CCSD(T)//ωB97X-D3(BJ) predicts that the gas-phase ion-pair formation e⁻ + AlF3(PMe3) → AlF2(PMe3)⁺ + F⁻ + e⁻ (remark: not checked against measurements) has a 0 K thermochemical limit for the reaction of 9.39 eV. ωB97M-V//ωB97X-D3(BJ) predicts that the gas-phase dissociative ionization e⁻ + ZrCl3(hmds) → ZrCl2(hmds) + Cl⁺ + 2 e⁻ (hmds: bis(trimethylsilyl)amido) (remark: not checked against measurements) has a 0 K thermochemical limit for the reaction of 17.95 eV. CCSD(T)//ωB97X-D3(BJ) gives the gas-phase dissociative ionization e⁻ + SiI(OMe)3 → Si(OMe)3⁺ + I + 2 e⁻ (remark: not checked against measurements) a 0 K thermochemical limit for the reaction of 9.59 eV. B2GP-PLYP-D3(BJ)//ωB97X-D3(BJ) gives the gas-phase dissociative electron attachment e⁻ + VCp(OH) → VCp + OH⁻ (remark: not checked against measurements) a 0 K thermochemical limit for the reaction of 3.70 eV.